{"formula": "wurtzite AlN", "case": "pair made of a Mg-for-Al substitution and the H interstitial (Mg_Al–H_i), net spin 1 μB at charge -1 and 0 μB at charge -2", "xc": "HISS + one-dimensional multiphonon theory with HSE06 coupling", "remark": "one charge is never the lowest (negative U); the pair isn't bound at some charges; from an extrapolated curve; other routes probably dominate; depends on where the coupling is taken; such values missed their lab check badly, and real capture can be far faster", "direct multiphonon hole capture cross-section at 300 K, charge state -2 [cm²]": 5.3e-22}
{"formula": "one adsorbed Sb atom on an Mo(100) substrate", "xc": "DFT (PBEsol)", "shortest distance to an Mo atom at the most stable adsorption site [Å]": 2.76, "vertical adatom height in the most favourable adsorption site, referenced to the clean surface's outermost atom [Å]": 1.61, "Bader charge at the preferred adsorption site [e]": -0.50, "magnitude of the Hirshfeld atomic spin population N↑ − N↓ of the adatom at the minimum-energy site [μB]": 0.00}
{"formula": "surface step TiF4* + Al* → TiF3* + AlF* on the Al-terminated Al3Ti(110) surface carrying 17.1 preadsorbed Al per nm²", "case": "1.4 nm² cell", "xc": "rev-vdW-DF2", "remark": "this method missed its lab check on clean surfaces' barriers; the surface itself rearranges; the layer rearranges into a higher form than its reference, and a lower one may exist; a structure isn't fully relaxed; the barrier may be too low, as DFT didn't follow the whole path; DFT didn't follow the whole path", "ΔE‡ from the separately adsorbed reactants [eV]": 0.07}
{"formula": "initially clean Cu2O(111) with 7.3 adsorbed HBr molecules per nm²", "case": "reaction HBr(g) → HBr(surface, split or whole), 1.24 nm² cell", "xc": "HSE06//r²SCAN+rVV10", "remark": "not checked against measurements; a rebuilt layer, which a real surface needn't reach", "mean reaction energy between zero coverage and this coverage [eV]": -1.62, "interval-averaged reaction energy (coverage from 4.8/nm² to the current coverage) [eV]": -1.33}
{"formula": "hydroxylated (1-102)-oriented α-Al2O3 slab with 4.1 singly coordinated and 4.1 bridging OH groups per nm²", "case": "surface O atom (bonded to H and Al, and to Al of the adsorbate; accepting an H bond from O; level with the adsorbate-free surface's top heavy atom) beside reacted AlMe3 (split into C2H6Al (on Al and O) and CH3 (on Al)), coverage 0.82 per nm²", "xc": "r²SCAN ΔSCF on r²SCAN+rVV10 geometries", "remark": "its lab check passed, but had no case like this; other products may be lower", "BE(O 1s) relative to E_vac of the surface prior to adsorption (single-line experimental calibration) [eV]": 538.12, "O 1s core-level shift with respect to the substrate line [eV]": 2.30, "O 1s initial-state shift vs. the substrate line [eV]": 1.47, "relaxation contribution to the O 1s chemical shift with respect to the substrate peak [eV]": 0.83}
{"formula": "hexagonal GaN", "case": "pair made of a B-for-Ga substitution and an In-for-Ga substitution (B_Ga–In_Ga), in its lowest form at each charge", "xc": "hybrid DFT (HSE06)", "remark": "a charge isn't stable at this strain; not checked against measurements", "change in charged-state formation energy at EF = VBM, q = +1, hydrostatic ΔV/V = -1.5% [meV]": 13}
{"formula": "α-quartz SiO2", "sg": "P3221", "case": "C on O's site next to interstitial Cu, net spin 0 μB at charge +3 and 1 μB at charge +2, in a metastable form at charge +2", "xc": "HISS", "remark": "the same atoms are lower as another defect; the pair isn't bound at some charges; an unsure charge correction", "mass-weighted atomic displacement between the relaxed +3 and +2 charge states [amu^½ Å]": 7.21, "ΔR_max between charge states +3 and +2 [Å]": 0.83}
{"formula": "uncovered (100) face of copper", "case": "Cl atom (in ClH2Si; bonded to Si) of the adsorbed product of the step SiH2Cl2 → SiH2Cl* + Cl*, coverage 0.99 per nm²", "xc": "RPBE ΔSCF on r²SCAN+rVV10 geometries", "remark": "not checked against measurements; the product may have lower forms", "Cl 2p3/2 BE shift (after adding the work function of the surface without adsorbates, reference: Cl attached to Si in SiH2Cl2 vapor) [eV]": -2.98}
{"formula": "HfSiO4", "sg": "I41/amd", "case": "Al on Si's site next to F on O's site, charge +1, spin 1/2, about C1 symmetry, nucleus: Al with 3 O at 1.68 to 1.79 Å and 1 F at 1.73 Å, part of the defect, 1.79 Å from the atom with the most spin", "xc": "hybrid DFT (HSE06)", "remark": "the isotropic part lacks core polarization", "a_iso(²⁷Al) [MHz]": -23.2, "b(²⁷Al) = (A∥ − A_iso)/2 [MHz]": 1.40}
{"formula": "gaseous Ta(O)H2", "case": "name: dihydridooxotantalum", "xc": "binary-encounter-Bethe (BEB) theory on G0W0 levels//ωB97X-D3(BJ)", "remark": "not checked against measurements", "kiz (Maxwellian, Te = 2 eV) [m³/s]": 3e-16, "kiz (Maxwellian, Te = 3 eV) [m³/s]": 2.2e-15, "kiz (Maxwellian, Te = 5 eV) [m³/s]": 1.3e-14, "kiz (Maxwellian, Te = 10 eV) [m³/s]": 6e-14}
{"formula": "anatase TiO2", "case": "Cr-for-Ti substitution (Cr_Ti), net spin 2 μB at charge +2 and 1 μB at charge +1", "xc": "HISS", "remark": "the same atoms are lower as another defect; the spin is unsure; such values missed their lab check", "E(q = +2, Req of q = +1) − E(q = +2, Req of q = +2) [eV]": 1.47, "electron–phonon coupling strength (Huang–Rhys factor) in charge state +2, from the geometry of charge state +1": 32, "effective harmonic phonon energy of the q = +2 potential energy curve in the +2/+1 configuration coordinate diagram [meV]": 42, "E(q = +1, Req of q = +2) − E(q = +1, Req of q = +1) [eV]": 1.56, "electron–phonon coupling strength (Huang–Rhys factor) in charge state +1, from the geometry of charge state +2": 30, "effective harmonic phonon energy of the q = +1 potential energy curve in the +2/+1 configuration coordinate diagram [meV]": 48}
{"formula": "zinc-blende BN", "case": "Mn-for-B substitution (Mn_B), net spin 3 μB at charge +1 and 4 μB at charge 0, in a metastable form at charge +1", "xc": "HISS", "remark": "such values missed their lab check", "Eem^vert (e⁻ capture, initial q = +1) [eV]": 4.31, "vertical excitation energy from the defect level to the CBM, initial charge state 0 [eV]": 5.54, "vertical emission energy for recombination of a valence band hole with the defect in charge state 0 [eV]": 1.11, "E_abs for hole photoemission to the valence band from q = +1 (vertical) [eV]": 2.35}